With r2SCAN with half a core hole, we obtain for an O atom (neighbours Ga at 1.84 Å (which has 4 O), Zn at 1.94 Å (4 O), In at 2.14 Å (5 O)) in low-density amorphous InGaZnO$_4$ (4.75 g/cm³) (non-defective cell, melt-quench realization 1, spectrum broadened by 1 eV, photon energies calibrated using the experimental ZnO peak) (remark: such values missed their lab check; a learned potential made the glass) an O K-edge onset energy (σ = 0.25 Mb) of 531.63 eV, an O K-edge XAS intensity-weighted average energy (IWAE, 528–548 eV) of 538.88 eV, a 1st peak energy in O K-XANES (of 5 peaks) of 533.8 eV, an energy of the 2nd of 5 peaks in the O K-edge XANES of 536.0 eV, a position of the 3rd of 5 oxygen K-edge X-ray absorption peaks of 538.5 eV and an E$_{peak}$ (O K-edge XAS, peak 4 of 5) of 543.3 eV.